Computed values

Calculations on In2Ga4O9 (P63/mcm) (temperature: 300) with Boltzmann equation in r2SCAN yield a mean lattice thermal conductivity at 300 K by the Boltzmann equation in r2SCAN of 10.85 W/(m K), a lattice thermal conductivity in r2SCAN at 300 K in the worst direction of 10.7 W/(m K), a ratio of the best direction's lattice thermal conductivity to the worst's at 300 K by the Boltzmann equation in r2SCAN of 1.03, a mean width of the phonons, as a share of their frequency, at 300 K by the Boltzmann equation in r2SCAN of 2.13 % and a share of the lattice thermal conductivity that is tunnelling between modes at 300 K by the Boltzmann equation in r2SCAN of 6.46 %.

With r²SCAN, we obtain for the (10-13) facet of B2GaTi2 (P-6m2, hexagonal) a surface energy of 2.63 J/m2.